Simulation summary

Task: estimate the r2SCAN+U+rVV10 result for Mn2CrBrCl5 (Pmn21, No. 31).
Answer: enthalpy of formation -1.4 eV per atom

Q: What does GGA-PBE give for Rh2Ga (P-62m, No. 189)?
A: The enthalpy of formation is -0.3 eV per atom.

Task: estimate the r²SCAN result for CuMnGaSe3 (Cm, No. 8).
Answer: enthalpy of formation -0.7 eV per atom

Q: What does r²SCAN give for LiScPtSi (F-43m, No. 216)?
A: The enthalpy of formation is -1.0 eV per atom.

Task: estimate the GGA-PBE result for Li2MnBN4 (I-4).
Answer: enthalpy of formation -0.4 eV per atom

Q: What does r²SCAN give for Lu3SeSF5 (R3m, No. 160)?
A: The enthalpy of formation is -3.6 eV per atom.

Q: What does HSE06 give for Gd2CF2 (P-3m1)?
A: The enthalpy of formation is -2.5 eV per atom.

Task: estimate the GGA-PBE result for NiReO4 (Cmmm).
Answer: enthalpy of formation -1.3 eV per atom

Task: estimate the r²SCAN result for K3LiIrO4 (C2/m, No. 12).
Answer: enthalpy of formation -1.4 eV per atom

Q: What does r²SCAN give for WOs2Rh2 (P63/mmc, No. 194)?
A: The enthalpy of formation is 0.0 eV per atom.

Task: estimate the r2SCAN+D4 result for (N2)(S8)2(NS4Cl)(AsCl3) (P1, No. 1).
Answer: enthalpy of formation -0.1 eV per atom

Q: What does r²SCAN give for EuGeO3 (Pm-3m, No. 221)?
A: The enthalpy of formation is -2.4 eV per atom.